Formula & System & Method & net unpaired spin on all iron atoms combined [electrons] & net unpaired spin on all gallium atoms combined [electrons] & net unpaired spin on all oxygen atoms combined [electrons] & net unpaired spin on all sulfur atoms combined [electrons] \\
\hline
beta-gallium(III) oxide & S–Fe complex (S_O–Fe_Ga), defect charge +2, electron spin 5/2, O site with 3 O–Ga bonds averaging 1.91 Å and Ga site with 6 Ga–O bonds averaging 2.00 Å, symmetry approx. C1 & DD-PBE0 on HSE06 geometries & 4.27 & 0.03 & 0.65 & 0.05 \\